Relaxed structures from a DFT study of the etch step (*O)3SiF + FNO(g) → (*O)2SiF2 + *ONO (FNO breaking the Si-O back bond) on amorphous SiO2 with 4.1 F per nm²

They can include metastable forms, forms that only their symmetry keeps from distorting, and reference structures, such as a clean host or a free molecule. Many lattices were held, and may come from another functional. Learned potentials proposed many of the starting structures, and made any amorphous part.

A slab (7 F, 6 H, 1 N, 55 O and 29 Si atoms), relaxed in r2SCAN+rVV10 with the first 34 atoms held:
98
Lattice="12.0481 0 0 -0.1842 12.0409 0 0 0 25" pbc="T T F"
H 6.495 8.504 6
H 1.397 2.37 6.221
H 5.891 4.253 6.189
H 11.44 11.547 6.235
O 0.269 11.591 6.618
O 0.771 2.226 6.933
O 8.161 3.645 7.092
H 10.633 4.226 7.212
Si 6.606 3.958 7.436
Si 6.571 8.685 7.449
Si 0.771 0.764 7.654
O 7.192 10.182 7.744
H 2.94 4.14 7.884
Si 9.444 3.98 8.027
O 5.941 2.668 8.148
O 7.549 7.546 8.092
O 5.076 8.57 8.086
O 2.237 0.405 8.21
O 6.488 5.182 8.481
O 9.145 0.083 8.704
O 11.695 0.874 8.784
O 9.067 5.368 8.81
O 3.884 10.753 8.875
O 9.703 2.679 8.951
Si 7.654 6.183 8.968
Si 7.948 10.878 9.001
Si 3.326 0.06 9.347
Si 10.2 1.178 9.301
Si 4.285 9.267 9.312
O 8.806 9.659 9.647
O 2.968 8.441 9.835
O 6.863 11.426 10.101
O 5.329 9.28 10.562
O 2.308 11.819 10.685
Si 2.942 4.27 9.35
O 2.963 5.867 9.495
Si 5.338 2.52 9.637
O 4.479 1.15 9.659
O 4.313 3.706 10.006
O 1.711 3.575 10.178
O 7.356 6.488 10.524
O 6.603 2.667 10.626
Si 2.863 7.023 10.59
O 10.259 1.04 10.905
Si 9.279 9.542 11.199
O 1.451 6.799 11.355
O 10.831 9.907 11.386
O 4.164 7.034 11.572
Si 1.289 3.249 11.725
Si 7.161 11.553 11.71
O 11.726 3.065 11.795
O 9.006 8.067 11.781
O 9.043 3.145 11.863
Si 4.995 8.402 11.921
Si 10.374 2.204 12.035
Si 7.521 2.573 11.951
Si 7.703 7.126 11.962
O 8.416 10.608 12.051
Si 2.06 0.279 12.151
O 7.703 0.994 12.193
O 2.055 1.905 12.244
O 0.364 11.804 12.331
O 6.431 7.974 12.52
O 1.714 4.528 12.656
Si 11.64 10.432 12.68
Si 1.233 6.078 12.795
O 5.992 11.123 12.755
O 4.028 9.238 12.907
O 8.056 5.975 13.021
O 0.607 9.239 13.067
O 6.78 3.336 13.2
N 5.254 3.069 13.266
O 2.804 11.607 13.271
O 11.75 6.112 13.356
O 10.399 1.489 13.476
O 2.031 7.061 13.833
O 10.656 10.875 13.897
Si 3.434 10.292 13.988
O 4.793 3.647 14.139
Si 1.284 8.442 14.316
Si 6.124 11.047 14.381
Si 10.685 0.318 14.543
F 9.252 4.213 14.504
Si 8.592 5.641 14.492
F 7.07 9.851 14.779
Si 11.335 6.558 14.879
O 2.362 9.484 14.915
O 4.64 10.788 14.942
O 6.921 0.349 15.016
O 9.735 6.695 14.953
F 12.035 0.662 15.281
O 0.061 7.939 15.27
F 7.417 5.678 15.522
O 9.505 0.288 15.63
F 11.805 5.434 15.877
Si 8.05 0.771 16.088
F 7.995 2.327 16.253
F 7.729 0.118 17.476

A slab (7 F, 6 H, 1 N, 55 O and 29 Si atoms), relaxed in r2SCAN+rVV10 with the first 34 atoms held:
98
Lattice="12.0481 0 0 -0.1842 12.0409 0 0 0 25" pbc="T T F"
H 6.495 8.504 6
H 1.397 2.37 6.221
H 5.891 4.253 6.189
H 11.44 11.547 6.235
O 0.269 11.591 6.618
O 0.771 2.226 6.933
O 8.161 3.645 7.092
H 10.633 4.226 7.212
Si 6.606 3.958 7.436
Si 6.571 8.685 7.449
Si 0.771 0.764 7.654
O 7.192 10.182 7.744
H 2.94 4.14 7.884
Si 9.444 3.98 8.027
O 5.941 2.668 8.148
O 7.549 7.546 8.092
O 5.076 8.57 8.086
O 2.237 0.405 8.21
O 6.488 5.182 8.481
O 9.145 0.083 8.704
O 11.695 0.874 8.784
O 9.067 5.368 8.81
O 3.884 10.753 8.875
O 9.703 2.679 8.951
Si 7.654 6.183 8.968
Si 7.948 10.878 9.001
Si 3.326 0.06 9.347
Si 10.2 1.178 9.301
Si 4.285 9.267 9.312
O 8.806 9.659 9.647
O 2.968 8.441 9.835
O 6.863 11.426 10.101
O 5.329 9.28 10.562
O 2.308 11.819 10.685
Si 3.015 4.295 9.328
O 2.985 5.891 9.472
O 4.466 1.17 9.66
Si 5.361 2.521 9.666
O 4.402 3.773 9.966
O 1.82 3.575 10.155
O 7.3 6.45 10.52
Si 2.833 7.026 10.576
O 6.557 2.625 10.771
O 10.35 1.099 10.903
Si 9.175 9.474 11.223
O 1.389 6.812 11.292
O 11.733 3.302 11.549
O 10.658 9.999 11.502
O 4.114 7.033 11.591
O 9.053 3.185 11.749
Si 1.307 3.31 11.672
O 8.998 7.957 11.738
Si 7.099 11.495 11.71
Si 10.467 2.373 11.908
Si 4.963 8.398 11.92
Si 7.62 2.443 11.974
Si 7.658 7.075 11.956
Si 1.989 0.281 12.134
O 7.957 0.866 12.066
O 8.138 10.342 12.101
O 1.903 1.903 12.223
O 0.309 11.787 12.336
O 6.392 7.934 12.525
O 1.711 4.586 12.631
Si 1.164 6.118 12.747
O 5.84 11.355 12.724
F 4.34 3.056 12.816
Si 11.407 10.589 12.803
O 3.993 9.257 12.881
N 4.976 4.501 13.022
O 7.983 5.919 13.032
O 0.228 9.337 13.345
O 2.727 11.605 13.261
O 10.729 1.83 13.397
O 11.697 6.108 13.353
O 7.143 2.823 13.483
O 1.924 7.17 13.742
O 10.36 11.245 13.873
O 4.627 4.936 13.997
Si 3.35 10.281 13.964
Si 1.135 8.471 14.371
Si 5.892 11.388 14.367
Si 10.282 0.704 14.455
Si 8.542 5.675 14.513
F 9.198 4.242 14.59
Si 7.397 1.915 14.819
F 7.113 10.516 14.844
O 6.203 0.841 14.927
O 8.762 1.05 14.865
Si 11.294 6.493 14.897
O 9.696 6.72 14.939
O 2.272 9.488 14.89
O 4.537 10.755 14.94
O 0.063 7.805 15.401
F 7.351 5.758 15.525
F 11.173 0.846 15.741
F 11.675 5.29 15.836
F 7.306 2.871 16.056

A slab (7 F, 6 H, 1 N, 55 O and 29 Si atoms), relaxed in r2SCAN+rVV10 with the first 34 atoms held:
98
Lattice="12.0481 0 0 -0.1842 12.0409 0 0 0 25" pbc="T T F"
H 6.495 8.504 6
H 1.397 2.37 6.221
H 5.891 4.253 6.189
H 11.44 11.547 6.235
O 0.269 11.591 6.618
O 0.771 2.226 6.933
O 8.161 3.645 7.092
H 10.633 4.226 7.212
Si 6.606 3.958 7.436
Si 6.571 8.685 7.449
Si 0.771 0.764 7.654
O 7.192 10.182 7.744
H 2.94 4.14 7.884
Si 9.444 3.98 8.027
O 5.941 2.668 8.148
O 7.549 7.546 8.092
O 5.076 8.57 8.086
O 2.237 0.405 8.21
O 6.488 5.182 8.481
O 9.145 0.083 8.704
O 11.695 0.874 8.784
O 9.067 5.368 8.81
O 3.884 10.753 8.875
O 9.703 2.679 8.951
Si 7.654 6.183 8.968
Si 7.948 10.878 9.001
Si 3.326 0.06 9.347
Si 10.2 1.178 9.301
Si 4.285 9.267 9.312
O 8.806 9.659 9.647
O 2.968 8.441 9.835
O 6.863 11.426 10.101
O 5.329 9.28 10.562
O 2.308 11.819 10.685
Si 3.016 4.293 9.328
O 2.991 5.89 9.47
O 4.468 1.169 9.659
Si 5.363 2.519 9.668
O 4.397 3.766 9.978
O 1.813 3.575 10.146
O 7.298 6.449 10.52
Si 2.836 7.025 10.575
O 6.564 2.627 10.768
O 10.351 1.099 10.902
Si 9.174 9.472 11.222
O 1.393 6.802 11.288
O 11.722 3.314 11.542
O 10.659 9.991 11.5
O 4.116 7.035 11.589
O 9.052 3.185 11.746
Si 1.293 3.307 11.66
O 8.997 7.955 11.736
Si 7.099 11.494 11.709
Si 10.463 2.374 11.906
Si 4.965 8.399 11.921
Si 7.62 2.442 11.977
Si 7.657 7.073 11.956
Si 1.985 0.279 12.131
O 7.957 0.865 12.067
O 8.14 10.342 12.1
O 1.88 1.901 12.215
O 0.307 11.779 12.327
O 6.394 7.935 12.525
O 1.719 4.575 12.626
Si 1.171 6.111 12.745
O 5.839 11.355 12.723
F 4.434 2.716 12.803
Si 11.411 10.58 12.799
O 3.995 9.26 12.88
O 7.986 5.914 13.027
O 5.023 4.83 13.257
O 0.235 9.328 13.337
O 2.719 11.605 13.262
O 10.735 1.827 13.392
O 11.705 6.095 13.351
O 7.163 2.822 13.493
N 4.43 4.006 13.737
O 1.931 7.162 13.74
O 10.368 11.238 13.872
Si 3.35 10.284 13.963
Si 1.141 8.464 14.366
Si 5.893 11.389 14.365
Si 10.297 0.699 14.452
Si 8.549 5.667 14.506
F 9.216 4.238 14.579
Si 7.417 1.908 14.823
F 7.11 10.51 14.84
O 6.217 0.84 14.931
O 8.779 1.041 14.871
Si 11.298 6.485 14.894
O 9.7 6.715 14.933
O 2.275 9.483 14.887
O 4.535 10.763 14.939
O 0.068 7.797 15.395
F 7.361 5.738 15.521
F 11.199 0.843 15.731
F 11.679 5.285 15.835
F 7.326 2.862 16.063

A slab (7 F, 6 H, 1 N, 55 O and 29 Si atoms), relaxed in r2SCAN+rVV10 with the first 34 atoms held:
98
Lattice="12.0481 0 0 -0.1842 12.0409 0 0 0 25" pbc="T T F"
H 6.495 8.504 6
H 1.397 2.37 6.221
H 5.891 4.253 6.189
H 11.44 11.547 6.235
O 0.269 11.591 6.618
O 0.771 2.226 6.933
O 8.161 3.645 7.092
H 10.633 4.226 7.212
Si 6.606 3.958 7.436
Si 6.571 8.685 7.449
Si 0.771 0.764 7.654
O 7.192 10.182 7.744
H 2.94 4.14 7.884
Si 9.444 3.98 8.027
O 5.941 2.668 8.148
O 7.549 7.546 8.092
O 5.076 8.57 8.086
O 2.237 0.405 8.21
O 6.488 5.182 8.481
O 9.145 0.083 8.704
O 11.695 0.874 8.784
O 9.067 5.368 8.81
O 3.884 10.753 8.875
O 9.703 2.679 8.951
Si 7.654 6.183 8.968
Si 7.948 10.878 9.001
Si 3.326 0.06 9.347
Si 10.2 1.178 9.301
Si 4.285 9.267 9.312
O 8.806 9.659 9.647
O 2.968 8.441 9.835
O 6.863 11.426 10.101
O 5.329 9.28 10.562
O 2.308 11.819 10.685
Si 3.014 4.291 9.33
O 3.001 5.887 9.478
O 4.477 1.161 9.634
Si 5.363 2.514 9.667
O 4.38 3.745 9.997
O 1.796 3.582 10.138
O 7.299 6.458 10.518
Si 2.847 7.025 10.58
O 6.587 2.664 10.736
O 10.331 1.092 10.904
Si 9.19 9.474 11.218
O 1.401 6.803 11.291
O 11.702 3.306 11.521
O 10.682 9.98 11.488
Si 1.267 3.315 11.646
O 4.124 7.038 11.595
O 8.999 7.961 11.739
Si 7.102 11.486 11.711
O 9.04 3.182 11.764
Si 10.447 2.368 11.905
Si 4.965 8.407 11.925
Si 7.598 2.453 11.974
Si 7.654 7.084 11.955
Si 1.991 0.287 12.13
O 7.916 0.875 12.076
O 8.181 10.368 12.097
O 1.886 1.923 12.226
O 0.302 11.806 12.307
F 4.625 1.758 12.485
O 6.4 7.956 12.527
O 1.693 4.57 12.626
Si 1.165 6.116 12.745
O 5.868 11.279 12.739
Si 11.426 10.59 12.783
O 3.983 9.262 12.881
O 7.974 5.921 13.026
O 11.693 6.108 13.34
O 0.264 9.352 13.329
O 2.685 11.595 13.28
O 10.745 1.829 13.39
O 7.13 2.837 13.489
O 4.328 3.658 13.689
O 1.921 7.159 13.749
N 4.082 2.573 13.795
O 10.382 11.239 13.862
Si 3.342 10.281 13.97
Si 10.3 0.697 14.441
Si 1.141 8.47 14.367
Si 5.898 11.371 14.373
Si 8.534 5.667 14.504
F 9.204 4.239 14.573
O 8.777 1.04 14.844
Si 7.417 1.907 14.805
O 6.214 0.838 14.91
Si 11.283 6.499 14.881
O 9.685 6.717 14.928
O 2.281 9.473 14.906
F 7.106 10.511 14.904
O 4.527 10.769 14.943
O 0.046 7.815 15.383
F 7.354 5.733 15.529
F 11.186 0.844 15.732
F 11.673 5.3 15.824
F 7.326 2.846 16.057

A slab (7 F, 6 H, 1 N, 55 O and 29 Si atoms), relaxed in r2SCAN+rVV10 with the first 34 atoms held:
98
Lattice="12.0481 0 0 -0.1842 12.0409 0 0 0 25" pbc="T T F"
H 6.495 8.504 6
H 1.397 2.37 6.221
H 5.891 4.253 6.189
H 11.44 11.547 6.235
O 0.269 11.591 6.618
O 0.771 2.226 6.933
O 8.161 3.645 7.092
H 10.633 4.226 7.212
Si 6.606 3.958 7.436
Si 6.571 8.685 7.449
Si 0.771 0.764 7.654
O 7.192 10.182 7.744
H 2.94 4.14 7.884
Si 9.444 3.98 8.027
O 5.941 2.668 8.148
O 7.549 7.546 8.092
O 5.076 8.57 8.086
O 2.237 0.405 8.21
O 6.488 5.182 8.481
O 9.145 0.083 8.704
O 11.695 0.874 8.784
O 9.067 5.368 8.81
O 3.884 10.753 8.875
O 9.703 2.679 8.951
Si 7.654 6.183 8.968
Si 7.948 10.878 9.001
Si 3.326 0.06 9.347
Si 10.2 1.178 9.301
Si 4.285 9.267 9.312
O 8.806 9.659 9.647
O 2.968 8.441 9.835
O 6.863 11.426 10.101
O 5.329 9.28 10.562
O 2.308 11.819 10.685
Si 3.015 4.291 9.329
O 3.004 5.887 9.475
O 4.477 1.161 9.635
Si 5.363 2.514 9.667
O 4.38 3.746 9.996
O 1.797 3.582 10.137
O 7.3 6.458 10.519
Si 2.848 7.025 10.579
O 6.587 2.662 10.735
O 10.332 1.092 10.904
Si 9.19 9.475 11.218
O 1.401 6.8 11.288
O 11.702 3.306 11.52
O 10.681 9.984 11.488
Si 1.268 3.314 11.645
O 4.125 7.038 11.593
O 9.001 7.961 11.738
Si 7.101 11.487 11.71
O 9.041 3.182 11.762
Si 10.447 2.369 11.905
Si 4.967 8.405 11.925
Si 7.598 2.453 11.973
Si 7.657 7.083 11.955
Si 1.991 0.287 12.13
O 7.917 0.875 12.076
O 8.178 10.367 12.097
O 1.883 1.921 12.224
O 0.303 11.804 12.31
F 4.622 1.787 12.486
O 6.402 7.954 12.526
O 1.695 4.569 12.625
Si 1.166 6.114 12.742
O 5.865 11.284 12.737
Si 11.425 10.59 12.785
O 3.986 9.261 12.882
O 7.98 5.921 13.026
O 11.695 6.106 13.339
O 0.26 9.349 13.329
O 2.689 11.596 13.278
O 10.745 1.829 13.389
O 7.129 2.839 13.488
O 1.923 7.159 13.745
N 4.072 2.558 13.822
O 4.325 3.645 13.759
O 10.379 11.24 13.861
Si 3.344 10.281 13.969
Si 10.298 0.698 14.441
Si 1.141 8.468 14.365
Si 5.897 11.374 14.372
Si 8.538 5.662 14.503
F 9.206 4.232 14.57
O 8.774 1.042 14.843
Si 7.415 1.91 14.804
O 6.211 0.841 14.909
Si 11.289 6.493 14.882
O 9.691 6.708 14.934
O 2.281 9.473 14.902
F 7.109 10.518 14.9
O 4.528 10.769 14.943
O 0.05 7.811 15.382
F 7.357 5.728 15.525
F 11.183 0.844 15.732
F 11.688 5.293 15.819
F 7.323 2.848 16.057

A slab (7 F, 6 H, 1 N, 55 O and 29 Si atoms), relaxed in r2SCAN+rVV10 with the first 34 atoms held:
98
Lattice="12.0481 0 0 -0.1842 12.0409 0 0 0 25" pbc="T T F"
H 6.495 8.504 6
H 1.397 2.37 6.221
H 5.891 4.253 6.189
H 11.44 11.547 6.235
O 0.269 11.591 6.618
O 0.771 2.226 6.933
O 8.161 3.645 7.092
H 10.633 4.226 7.212
Si 6.606 3.958 7.436
Si 6.571 8.685 7.449
Si 0.771 0.764 7.654
O 7.192 10.182 7.744
H 2.94 4.14 7.884
Si 9.444 3.98 8.027
O 5.941 2.668 8.148
O 7.549 7.546 8.092
O 5.076 8.57 8.086
O 2.237 0.405 8.21
O 6.488 5.182 8.481
O 9.145 0.083 8.704
O 11.695 0.874 8.784
O 9.067 5.368 8.81
O 3.884 10.753 8.875
O 9.703 2.679 8.951
Si 7.654 6.183 8.968
Si 7.948 10.878 9.001
Si 3.326 0.06 9.347
Si 10.2 1.178 9.301
Si 4.285 9.267 9.312
O 8.806 9.659 9.647
O 2.968 8.441 9.835
O 6.863 11.426 10.101
O 5.329 9.28 10.562
O 2.308 11.819 10.685
Si 2.944 4.27 9.351
O 2.966 5.867 9.497
Si 5.339 2.518 9.637
O 4.48 1.149 9.658
O 4.313 3.704 10.007
O 1.712 3.576 10.179
O 7.355 6.487 10.523
O 6.603 2.664 10.628
Si 2.863 7.024 10.591
O 10.261 1.042 10.905
Si 9.278 9.539 11.2
O 1.451 6.799 11.356
O 10.83 9.908 11.387
O 4.163 7.036 11.574
Si 1.289 3.252 11.726
Si 7.162 11.551 11.709
O 11.726 3.07 11.795
O 9.007 8.064 11.78
O 9.042 3.148 11.861
Si 4.995 8.403 11.922
Si 10.374 2.208 12.034
Si 7.523 2.57 11.952
Si 7.702 7.125 11.962
O 8.413 10.602 12.052
Si 2.06 0.281 12.151
O 7.712 0.992 12.19
O 2.055 1.907 12.244
O 0.364 11.806 12.331
O 6.431 7.975 12.52
O 1.717 4.53 12.658
Si 11.638 10.435 12.68
Si 1.235 6.079 12.796
O 5.99 11.127 12.753
O 4.029 9.242 12.907
O 8.053 5.973 13.021
O 0.607 9.243 13.068
O 6.778 3.314 13.211
O 2.804 11.61 13.271
N 5.31 2.84 13.382
O 11.753 6.111 13.36
O 10.4 1.493 13.475
O 2.033 7.064 13.833
O 10.655 10.878 13.898
Si 3.434 10.295 13.988
O 4.83 3.359 14.282
Si 1.285 8.445 14.316
Si 6.122 11.058 14.379
Si 10.681 0.321 14.542
F 9.27 4.219 14.494
Si 8.598 5.641 14.489
F 7.077 9.87 14.781
Si 11.336 6.562 14.881
O 9.735 6.701 14.947
O 2.363 9.487 14.916
O 4.64 10.792 14.941
O 6.911 0.366 15.01
F 12.028 0.664 15.287
O 0.063 7.942 15.27
F 7.428 5.667 15.525
O 9.496 0.295 15.624
F 11.8 5.442 15.885
Si 8.044 0.794 16.075
F 7.993 2.352 16.214
F 7.717 0.163 17.472

A slab (7 F, 6 H, 1 N, 55 O and 29 Si atoms), relaxed in r2SCAN+rVV10 with the first 34 atoms held:
98
Lattice="12.0481 0 0 -0.1842 12.0409 0 0 0 25" pbc="T T F"
H 6.495 8.504 6
H 1.397 2.37 6.221
H 5.891 4.253 6.189
H 11.44 11.547 6.235
O 0.269 11.591 6.618
O 0.771 2.226 6.933
O 8.161 3.645 7.092
H 10.633 4.226 7.212
Si 6.606 3.958 7.436
Si 6.571 8.685 7.449
Si 0.771 0.764 7.654
O 7.192 10.182 7.744
H 2.94 4.14 7.884
Si 9.444 3.98 8.027
O 5.941 2.668 8.148
O 7.549 7.546 8.092
O 5.076 8.57 8.086
O 2.237 0.405 8.21
O 6.488 5.182 8.481
O 9.145 0.083 8.704
O 11.695 0.874 8.784
O 9.067 5.368 8.81
O 3.884 10.753 8.875
O 9.703 2.679 8.951
Si 7.654 6.183 8.968
Si 7.948 10.878 9.001
Si 3.326 0.06 9.347
Si 10.2 1.178 9.301
Si 4.285 9.267 9.312
O 8.806 9.659 9.647
O 2.968 8.441 9.835
O 6.863 11.426 10.101
O 5.329 9.28 10.562
O 2.308 11.819 10.685
Si 2.957 4.271 9.351
O 2.983 5.868 9.498
Si 5.346 2.514 9.64
O 4.483 1.147 9.659
O 4.327 3.704 10.006
O 1.723 3.58 10.173
O 7.331 6.469 10.523
O 6.612 2.639 10.64
Si 2.866 7.024 10.591
O 10.265 1.056 10.906
Si 9.239 9.509 11.209
O 1.448 6.801 11.344
O 10.776 9.913 11.417
O 4.161 7.043 11.581
Si 1.28 3.258 11.714
Si 7.137 11.537 11.709
O 11.712 3.106 11.759
O 9.007 8.014 11.759
O 9.033 3.163 11.885
Si 4.992 8.41 11.928
Si 10.377 2.228 12.029
Si 7.537 2.526 11.959
Si 7.682 7.108 11.958
Si 2.034 0.277 12.143
O 8.302 10.496 12.08
O 7.808 0.954 12.169
O 2.012 1.899 12.23
O 0.341 11.791 12.302
O 6.433 7.986 12.524
O 1.701 4.533 12.652
Si 11.607 10.439 12.693
O 5.89 11.275 12.719
Si 1.222 6.08 12.783
O 4.032 9.252 12.912
O 8.01 5.96 13.038
O 0.57 9.242 13.085
O 6.721 3.133 13.214
O 11.736 6.121 13.339
O 2.77 11.601 13.267
O 10.438 1.541 13.481
O 2.018 7.064 13.821
O 10.638 10.913 13.91
Si 3.416 10.294 13.988
F 4.321 2.671 14.053
Si 1.269 8.438 14.317
Si 5.932 11.511 14.341
Si 5.844 2.554 14.43
Si 10.747 0.373 14.544
Si 8.46 5.804 14.569
O 6.197 1.022 14.74
F 8.861 4.307 14.825
Si 11.316 6.56 14.859
O 9.721 6.747 14.926
O 2.354 9.475 14.915
O 4.603 10.834 14.941
F 7.189 10.781 14.937
F 0.119 0.666 15.179
O 0.06 7.92 15.28
F 7.274 6.188 15.516
O 9.582 0.459 15.682
F 6.096 3.425 15.703
F 11.738 5.409 15.847
N 9.458 11.357 16.732
O 8.59 11.461 17.468

A slab (7 F, 6 H, 1 N, 55 O and 29 Si atoms), relaxed in r2SCAN+rVV10 with the first 34 atoms held:
98
Lattice="12.0481 0 0 -0.1842 12.0409 0 0 0 25" pbc="T T F"
H 6.495 8.504 6
H 1.397 2.37 6.221
H 5.891 4.253 6.189
H 11.44 11.547 6.236
O 0.269 11.59 6.618
O 0.771 2.226 6.933
O 8.161 3.645 7.092
H 10.634 4.226 7.212
Si 6.606 3.958 7.436
Si 6.571 8.685 7.449
Si 0.771 0.764 7.654
O 7.192 10.182 7.744
H 2.94 4.14 7.884
Si 9.444 3.98 8.027
O 5.941 2.668 8.148
O 7.549 7.546 8.092
O 5.076 8.57 8.086
O 2.237 0.405 8.21
O 6.488 5.182 8.481
O 9.145 0.083 8.704
O 11.695 0.874 8.784
O 9.067 5.368 8.81
O 3.884 10.753 8.875
O 9.703 2.679 8.951
Si 7.654 6.183 8.968
Si 7.948 10.878 9
Si 3.326 0.06 9.346
Si 10.2 1.178 9.301
Si 4.285 9.267 9.312
O 8.806 9.659 9.647
O 2.968 8.441 9.835
O 6.863 11.426 10.101
O 5.329 9.28 10.562
O 2.308 11.819 10.685
Si 2.945 4.27 9.35
O 2.968 5.868 9.495
Si 5.339 2.518 9.638
O 4.48 1.149 9.658
O 4.315 3.705 10.007
O 1.714 3.576 10.178
O 7.354 6.487 10.523
O 6.605 2.661 10.627
Si 2.864 7.023 10.59
O 10.261 1.041 10.905
Si 9.277 9.537 11.2
O 1.451 6.799 11.353
O 10.828 9.908 11.388
O 4.164 7.036 11.574
Si 1.289 3.252 11.725
Si 7.161 11.551 11.709
O 11.727 3.07 11.791
O 9.007 8.062 11.78
O 9.044 3.148 11.861
Si 4.996 8.403 11.923
Si 10.376 2.207 12.033
Si 7.525 2.569 11.951
Si 7.702 7.124 11.962
O 8.41 10.599 12.053
Si 2.059 0.28 12.151
O 7.715 0.991 12.191
O 2.054 1.906 12.244
O 0.363 11.806 12.33
O 6.432 7.975 12.521
O 1.715 4.53 12.657
Si 11.637 10.435 12.68
Si 1.232 6.08 12.793
O 5.989 11.131 12.755
O 4.03 9.241 12.908
O 8.051 5.971 13.021
O 0.604 9.242 13.07
O 6.778 3.318 13.205
N 5.292 2.893 13.344
O 2.802 11.608 13.271
O 11.749 6.115 13.352
O 10.405 1.496 13.475
O 2.03 7.062 13.831
O 10.654 10.88 13.898
Si 3.433 10.294 13.989
O 4.81 3.431 14.23
Si 1.283 8.443 14.315
Si 6.12 11.059 14.381
Si 10.683 0.323 14.543
F 9.265 4.215 14.496
Si 8.594 5.639 14.489
F 7.072 9.868 14.782
Si 11.333 6.559 14.875
O 9.733 6.698 14.947
O 2.362 9.485 14.915
O 4.637 10.794 14.942
O 6.91 0.366 15.014
F 12.03 0.663 15.289
O 0.061 7.938 15.269
F 7.423 5.664 15.523
O 9.496 0.298 15.622
F 11.801 5.431 15.869
Si 8.045 0.794 16.077
F 7.995 2.352 16.221
F 7.724 0.16 17.474
